Computed values

According to DFT (PBE), tantalum vanadium oxide (Ta3VO10) [Amm2] (sheared by +4.5% between the [001] and [100] axes) has an energy relative to the unstrained cell of -1.442 meV/atom and a shear stress of -0.130 GPa.
According to rigid-ion Morse (force field), ordered Mg0.25Zn0.75O [P3m1] (-2% (0001) biaxial strain) has an energy relative to the unstrained cell of 5.525 meV/atom and a mean in-plane stress, positive in tension of -3.905 GPa.
At the PET-MAD-S 1.6 (machine-learned potential) level, Li2AgSb [Cmcm] (+0.8% biaxial strain in the (001) plane) shows an energy relative to the unstrained cell of 0.418 meV/atom and a mean in-plane stress, positive in tension of 0.407 GPa.
According to GFN1-xTB (tight binding), tetragonal AgI (-1.5% (001) biaxial strain) (remark: doubtful: it relaxed to a cell whose proportions differ from the given one's by over 8%) has an energy relative to the unstrained cell of 0.757 meV/atom and a mean in-plane stress, positive in tension of -0.247 GPa.
According to DFT (PBEsol), Ba2ZrSnO6 [P4/mmm] (-1.5% uniaxial strain along [001]) has an energy relative to the unstrained cell of 3.028 meV/atom and a uniaxial stress, positive in tension of -4.358 GPa.
According to DFT (PBE), a 2D sheet of C (uniaxial strain of +1.2% in the sheet plane, transverse to the shortest primitive vector) has an energy relative to the unstrained cell of 3.285 meV/atom and a uniaxial stress, positive in tension of 4.019 N/m.
According to DFT-LDA, BeZn3Te4 [P3m1] (+5.4% shear strain between [1-100] and [0001]) has an energy relative to the unstrained cell of 5.463 meV/atom and a shear stress of 1.271 GPa.
At the rigid-ion Morse (force field) level, MgO [Fm-3m] (-1.5% uniaxial strain along [111]) shows an energy relative to the unstrained cell of 1.740 meV/atom and a uniaxial stress, positive in tension of -3.861 GPa.
According to MACE-MPA-0 (machine-learned potential), hafnium zirconium titanium nitride (Hf2ZrTi2N5) [R-3m] (-0.75% [0001] uniaxial strain) has an energy relative to the unstrained cell of 0.570 meV/atom and a uniaxial stress, positive in tension of -2.229 GPa.
According to CHGNet 0.3.0 (machine-learned potential), WSiC2 [P63mc] (+3% uniaxial strain along [11-20], other dimensions held) has an energy relative to the unstrained cell of 9.697 meV/atom and a uniaxial stress, positive in tension of 8.241 GPa.
According to DFT-LDA, tetradymite-type Sb2SeTe2 (-1% (0001) biaxial strain) has an energy relative to the unstrained cell of 1.705 meV/atom and a mean in-plane stress, positive in tension of -0.903 GPa.
According to DFT (PBE), Zr2MnCoSe2 [R3m] (-3% biaxial strain in the (0001) plane, other dimensions held) has an energy relative to the unstrained cell of 32.62 meV/atom and a mean in-plane stress, positive in tension of -11.12 GPa.
At the PET-OMat-S (machine-learned potential) level, Ga3PAs2 [P3m1] (sheared by +1.12% between the [1-100] and [0001] axes) shows an energy relative to the unstrained cell of 0.312 meV/atom and a shear stress of 0.399 GPa.
At the GFN1-xTB (tight binding) level, GeSi4 [R3m] (-1% uniaxial strain along [0001]) shows an energy relative to the unstrained cell of 0.953 meV/atom and a uniaxial stress, positive in tension of -1.350 GPa.
At the DFT (PBEsol) level, ordered Sc0.6In0.4N [I4/mmm] (+0.75% (110) biaxial strain) shows an energy relative to the unstrained cell of 1.412 meV/atom and a mean in-plane stress, positive in tension of 2.729 GPa.
According to PET-OMat-S+D3(BJ) (machine-learned potential), ordered Ge0.5Si0.5O2 [Cmmm] ((001) plane strained biaxially by +3%, remaining dimensions unchanged) has an energy relative to the unstrained cell of 21.83 meV/atom and a mean in-plane stress, positive in tension of 12.11 GPa.
At the PET-OMAD-S (machine-learned potential) level, ScCu2PS2 [I4/mmm] (-3% uniaxial strain along [100]) shows an energy relative to the unstrained cell of 4.854 meV/atom and a uniaxial stress, positive in tension of -2.886 GPa.
According to revPBE, ferroelectric LiNbO3 [R3c] (+2.4% biaxial strain in the (11-20) plane) has an energy relative to the unstrained cell of 7.213 meV/atom and a mean in-plane stress, positive in tension of 4.267 GPa.
According to GFN1-xTB (tight binding), Ge2Si [I-4m2] (-1% (001) biaxial strain) has an energy relative to the unstrained cell of 1.684 meV/atom and a mean in-plane stress, positive in tension of -1.158 GPa.
At the DFT (PBEsol) level, SnSi3C4 [P-43m] (-2.4% uniaxial strain along [111]) shows an energy relative to the unstrained cell of 9.182 meV/atom and a uniaxial stress, positive in tension of -10.55 GPa.
At the CHGNet 0.3.0 (machine-learned potential) level, cinnabar-phase CdTe ((10-10) plane strained biaxially by +3%, remaining dimensions unchanged) shows an energy relative to the unstrained cell of 16.43 meV/atom and a mean in-plane stress, positive in tension of 2.483 GPa.
According to PET-OMAD-S (machine-learned potential), NiPtAg2Cu4 [P4/mmm] (-2.4% biaxial strain in the (001) plane) has an energy relative to the unstrained cell of 2.858 meV/atom and a mean in-plane stress, positive in tension of -1.128 GPa.
At the bond-order (force field) level, ordered CdSe0.5Te0.5 [P3m1] (-1.5% (0001) biaxial strain) shows an energy relative to the unstrained cell of 2.806 meV/atom and a mean in-plane stress, positive in tension of -1.083 GPa.
According to PET-MAD-S 1.6 (machine-learned potential), WMo4As4P [Cm] (+1.6% (001) biaxial strain) has an energy relative to the unstrained cell of 9.687 meV/atom and a mean in-plane stress, positive in tension of 6.020 GPa.